Calculated properties

NbRuP (Pnma) was studied in HSE06 + spin-orbit coupling, where its intrinsic thermopower at room temperature with a scattering rate proportional to the density of states equals -6 μV K⁻¹, its intrinsic thermopower at 600 K with a scattering rate proportional to the density of states equals -11 μV K⁻¹ and its intrinsic thermopower at 900 K with a scattering rate proportional to the density of states equals -9 μV K⁻¹.

Within r2SCAN + spin-orbit coupling, antiperovskite Sc$_3$AlC (remark: The undoped crystal's own electrons and holes change the coefficient by 10 μV/K or more up to 10²⁰ per cm³ at 300 K, up to 10²¹ at 600 K and up to 10²¹ at 900 K, and the second set's often at heavier doping and lower temperature too. Those values, of which some even have their sign reversed, hang on the overlap, and on giving electrons and holes the same relaxation time. r2SCAN can close a real gap. HSE06 gives these bands no gap) is found to have an intrinsic thermopower at room temperature with a scattering rate proportional to the density of states of 10 μV K⁻¹, an intrinsic thermopower at 600 K with a scattering rate proportional to the density of states of 0 μV K⁻¹ and an intrinsic thermopower at 900 K with a scattering rate proportional to the density of states of -14 μV K⁻¹.